Computed values

Formula & Symmetry & Case & Theory & Computed energy band gap [eV] & measured \\
\hline
tetragonal lead titanium oxide & P4mm, tetragonal & -0.75% biaxial strain parallel to (100) & mBJ & 2.18 & - \\
Si & I-43m & +1.2% uniaxial strain along [001] & HSE06@PBE & 1.79 & unstrained Si (adamantine, Fd-3m): band gap 1.12 eV (300 K) \\